DFT results

[r2SCAN+rVV10] bare Mo(110) surface, band of the wag of H bonded to Mo and Si (2 modes per cell) at the reacting site after the step SiH2Cl2 → SiH2Cl* + Cl*, cell covering 1.1 square nanometres (remark: such values missed their lab check in r2SCAN+rVV10; the product may have lower forms): harmonic wavenumber of the band's lowest mode = 325 cm-1, harmonic wavenumber of the band's highest mode = 352 cm-1
[r2SCAN+rVV10] α-cristobalite SiO2(101) with a single-silanol density of 4.9 nm⁻², band of the O-H stretch of OH bonded to Si (mixed with the O-H stretch of OH bonded to B and Hf; 2 modes per cell) at the reacting site after the step B-O-H* + HfCl4 → B-O-HfCl3* + HCl (earlier: BCl3 binds at O-H and loses Cl as HCl, then H2O replaces the grafted group's Cl with OH, releasing HCl (twice)), cell covering 1.6 square nanometres (remark: such values missed their lab check in r2SCAN+rVV10; the product may have lower forms): harmonic wavenumber of the band's lowest mode = 3764 cm-1, harmonic wavenumber of the band's highest mode = 3784 cm-1
[r2SCAN+rVV10] bare Ru(0001) surface, band of the Ru-O stretch of O bonded to C and Ru (2 modes per cell) at the reacting site after the step Cu(acac)2 → Cu(acac)* + acac*, cell covering 1.0 square nanometres (remark: such values missed their lab check in r2SCAN+rVV10; the product may have lower forms): harmonic wavenumber of the band's lowest mode = 328 cm-1, harmonic wavenumber of the band's highest mode = 342 cm-1
[r2SCAN+rVV10] (10-10) surface of β-Si3N4 bearing 4.5 NH2 and 4.5 NH per square nanometer, band of the Si-N stretch of NH2 bonded to Hf and Si (mixed with the wag of NH2 bonded to Si; 2 modes per cell) at the reacting site after the step N-H* + Hf(NMe2)4 → N-Hf(NMe2)3* + HNMe2, cell covering 1.3 square nanometres (remark: such values missed their lab check in r2SCAN+rVV10; the product may have lower forms): harmonic wavenumber of the band's lowest mode = 746 cm-1, harmonic wavenumber of the band's highest mode = 764 cm-1, harmonic wavenumber (as seen by a field normal to the surface) = 763 cm-1, harmonic wavenumber (as seen by a field parallel to the surface) = 756 cm-1